| Crystal | System | Functional | Remark | Minimum segregation energy over all sites, relative to a substitutional site in bulk NiAl (negative if bound) [eV] |
|---|---|---|---|---|
| Cu substituting for Al at the Σ7 (321)[1̄11] symmetric tilt grain boundary in CsCl-type NiAl | 1 solute atom per 0.92 nm² | r2SCAN | not checked against measurements | -0.37 |